First-principles data

According to r²SCAN, tetragonal Ti₅Rh₄Ir in P4/mmm has a ρλ figure of merit along the worst transport axis of 11.1 ×10⁻¹⁶ Ω m² and a degree of transport spin polarisation of -5 %.